DFT results

r²SCAN+rVV10 predicts that the reaction [C4H4N]* + MoO2Cl2 → Cl* + [C4H4N]MoO2Cl at a full inhibitor layer of pyrrole (bound by pyrrole + OH* → C4H4N* + H2O; 2.7 per nm²) on amorphous Al2O3 with 7.2 OH per nm² (1.11 nm² cell) (remark: one patch of a glass that a learned potential made; the slab has a lower form) has an atoms-in-molecules (AIM) charge of the reacting Al atom at the transition state of 2.57 e, an atoms-in-molecules (AIM) charge of the reacting N atom at the transition state of -1.45 e, an atoms-in-molecules (AIM) charge of the reacting Mo atom at the transition state of 2.41 e and an atoms-in-molecules (AIM) charge of the reacting Cl atom at the transition state of -0.77 e.